DFT results

- ZrO<sub>2</sub>/SiO<sub>2</sub>/Si(001), mean line of the regular O atoms inside the amorphous SiO2 on the channel's upper face in a stack: PBEsol on HSE06 geometries (remark: one small model of the interface) standard deviation of per-atom O 1s shifts in the initial-state approximation 0.15 eV
- Al-doped HfO2/SiO2 on Si(001), mean line of the regular O atoms inside the amorphous HfO2 in a stack: PBEsol on HSE06 geometries (remark: one small model of the interface) standard deviation of per-atom O 1s shifts in the initial-state approximation 0.23 eV
- amorphous oxide with a metal composition of In:Ga:Zn = 4:2:3, 96 O atoms, quenched structure 6, no defects: r2SCAN (remark: not checked against measurements; a learned potential made the glass) atom-to-atom spread (1σ) of the initial-state O 1s shift 0.34 eV, lowest O 1s core-electron binding energy (CEBE) shift from the site average in the initial-state picture -0.94 eV, most positive initial-state O 1s chemical shift from the average binding energy of these oxygen atoms 0.78 eV
- amorphous oxide with a metal composition of In:Ga:Zn = 5:1:3, 96 O atoms, quenched structure 4, no defects: r2SCAN (remark: not checked against measurements; a learned potential made the glass) atom-to-atom spread (1σ) of the initial-state O 1s shift 0.34 eV, lowest O 1s core-electron binding energy (CEBE) shift from the site average in the initial-state picture -0.76 eV, most positive initial-state O 1s chemical shift from the average binding energy of these oxygen atoms 0.92 eV